H-capped Si₀.₅Ge₀.₅(100)-(2×1) surface (one H per dimer atom) in which 1.6 H per nm² have been exchanged for F, recoil ejection of SiF from the surface, outward normal recoil of the whole SiF group, 1 Si-Si and 2 Si-Ge bonds to the surface, Si 1.55 Å below the highest atom, 1.22 nm² cell at 0 K by HSE06 on r2SCAN geometries (remark: not checked against measurements) -> frozen-atom removal energy (to take neutral SiF far away with every atom frozen) 6.10 eV
ZnF2(110), top Zn atom (originally bonded to 5 F) carrying 2 acnac (the surface has 2 F fewer; acnac = 4-iminopent-2-en-2-olate), 1.65 nm² cell by r2SCAN+rVV10 (remark: a state may be metastable) -> Bader charge of the Zn atom 1.50 e, total Bader charge of the ligands -1.12 e, outward displacement of the Zn atom 0.18 Å, length of the Zn atom's shortest bond to the surface 2.00 Å, number of the Zn atom's remaining bonds to the surface 4
non-crystalline In-Ga oxide of metal composition In:Ga = 1:2, Ga atom (neighbours O at 1.84, 1.94, 1.95 and 2.01 Å; H at 1.64 Å; nearest metal Ga at 3.06 Å; 1.64 Å from the defect) at an O vacancy holding one H (charge +1; as H on metal; the missing O was bonded to 1 In and 2 Ga; nearest metals Ga at 1.9 Å, In at 2.2 Å, Ga at 2.3 Å, Ga at 3.1 Å and Ga at 3.7 Å) by LAK ΔSCF on r2SCAN geometries (remark: not checked against measurements; a learned potential made the glass; without the cell's charged background, about 0.2 eV higher per unit of positive charge) -> core-level Ga 2p binding-energy shift (relative to its element's mean in the defect-free film) 0.46 eV
OH adsorbed on Mo(321) precovered with 7.2 Cl per nm², 1.11 nm² cell by RPBE//rev-vdW-DF2 (remark: the same calculation in rev-vdW-DF2 missed its lab check on clean surfaces) -> formation energy (against H2O(g) and H2(g)) -0.84 eV, change in adsorption energy from the clean surface (positive if weaker) 0.61 eV
anatase TiO₂ co-doped with 1 P on Ti and 1 N on O sites per 16 formula units, lowest-energy config. found, stress σ = 0, s.g. P1, ideal anatase axes a ≤ b by DFT-PBEsol (remark: not checked against measurements; includes local shifts around the defects) -> mean polar displacement of Ti along a 0.032 Å, mean polar displacement of Ti along b 0.005 Å, mean polar displacement of Ti along c 0.018 Å
amorphous In-Zn oxide (In:Zn = 1:3), Zn atom (bonded to 4 O; 2.91 Å from the defect) at an O vacancy (charge +2; the missing O was bonded to 2 In and 2 Zn; nearest metals Zn at 2.1 Å, Zn at 2.5 Å, In at 2.5 Å, Zn at 2.9 Å and In at 2.9 Å) by LAK on r2SCAN geometries (remark: such values missed their lab check; a learned potential made the glass; includes a lasting rearrangement of the glass) -> quadrupole coupling C_Q of ⁶⁷Zn -19.1 MHz
diamond cubic Si in Fd-3m, Au on Si's site next to interstitial Mn, charge +1, spin 3/2, about C3v symmetry, nucleus: Si with 3 Si at 2.35 to 2.37 Å, 1 Au at 2.50 Å and 1 Mn at 2.72 Å, 2.72 Å from the atom with the most spin, mean of 3 alike by DFT-HSE06 (remark: may be spin-contaminated; sensitive to the k-mesh; the isotropic part lacks core polarization) -> principal ²⁹Si hyperfine value (smallest in size) 15.7 MHz, principal ²⁹Si hyperfine value (middle in size) 19.5 MHz, principal ²⁹Si hyperfine value (largest in size) 43.2 MHz
Mo in place of one N atom 0.8 Å below the N-terminated ε-TaN(10-11) surface, Mo relaxes off the site by r2SCAN+rVV10 on rescaled rev-vdW-DF2 geometries (remark: the same calculation in rev-vdW-DF2 missed its lab check on pure metals; reference state: metastable, as a structure with a displaced host atom lies over 1 eV lower) -> segregation energy (from the like site 4.8 Å deep, negative if this site is favored) -6.40 eV
amorphous Ga-Zn oxide (Ga:Zn = 1:2), Ga atom (bonded to 4 O; 3.95 Å from the defect) at an O vacancy holding one H (charge -1; as H on metal; the missing O was bonded to 1 Ga and 3 Zn; nearest metals Zn at 1.3 Å, Ga at 1.7 Å, Zn at 2.0 Å, Zn at 2.1 Å and Zn at 3.2 Å) by HSE06 on r2SCAN geometries (remark: such values missed their lab check; a learned potential made the glass; it may ionize in a larger cell; metals trap two of the electrons, and in HSE06 such forms are almost never as stable as charge +1) -> quadrupole coupling C_Q of ⁷¹Ga 16.5 MHz
F-substituted 2H-MoSe₂ (P63/mmc, 1% of Se replaced, N_F = 3.2×10²⁰ cm⁻³), bulk layered crystal, periodic neutral dopants, undoped r2SCAN+rVV10 lattice, site symmetry m, no SOC by LAK on r2SCAN+rVV10 geometries (remark: not checked against measurements; another form is close in energy, and other methods may prefer it; one dopant per cell can't show mixed charge states) -> number of free carriers per dopant in the host's bands 0.00
beta-Si₃N₄ in P6₃/m, substitutional Pd impurity at the Si site, charge -2, spin 1, about Cs symmetry, nucleus: N with 2 Si at 1.66 Å and 1 Pd at 2.05 Å, 2.05 Å from the atom with the most spin by PBEsol on HSE06 geometries -> isotropic ¹⁴N hyperfine coupling a 19.4 MHz, axial ¹⁴N hyperfine coupling b (A∥ = a + 2b) 3.20 MHz, quadrupole coupling eQVzz/h of ¹⁴N -1.87 MHz, net spin on the atom (in its Voronoi cell) 0.194 electrons
polar orthorhombic (Pca21) HfO₂ with Sc on 6.25% of the cation sites and P on 6.25% of the cation sites, fully relaxed, one Hf₂₈Sc₂P₂O₆₄ special quasirandom structure (SQS), single-domain, x_1 along the long axis and x_3 along P, with P referenced to fluorite by DFT-HSE06 (remark: not checked against measurements) -> elastic constant C11 230 GPa, elastic constant C22 350 GPa, elastic constant C33 346 GPa, elastic constant C23 123 GPa, elastic constant C13 58 GPa, elastic constant C12 96 GPa
single Ti adatom on clean MgO(100) by DFT-PBEsol (remark: the same calculation in r2SCAN+rVV10 missed its lab check on metal adatoms) -> adsorption energy from the free atom (negative if bound) -1.926 eV
ZrHfO₄ in Cmmm, interstitial Co atom by DFT-HSE06 (remark: a lower state may be missing; this method missed its lab check on levels) -> emission width at 300 K (hole capture at charge +1) 0.67 eV
antipolar orthorhombic (Pbca) ZrO2 with N on 1.56% of the anion sites and F on 1.56% of the anion sites, unstrained Zr₃₂O₆₂NF supercell by DFT-r2SCAN (remark: not checked against measurements) -> shortest edge of the pseudocubic cell 5.051 Å, middle edge of the pseudocubic cell 5.107 Å, longest edge of the pseudocubic cell 5.270 Å
reaction Ni(CH2CHCH2)(Cp)* → Ni(cyclo[CCHCHCHCH])(CH2CHCH2)* + H* on Al/Ni-terminated NiAl(110) precovered with 0.6 Ni(Cp) per nm², surface cell area 1.64 nm² by r2SCAN+rVV10//rev-vdW-DF2 (remark: the same calculation in rev-vdW-DF2 missed its lab check on clean surfaces' barriers; an adsorbate's ring lies on the surface, and has nearly left its metal; DFT didn't follow the whole path) -> reverse activation barrier from the separately adsorbed products 1.81 eV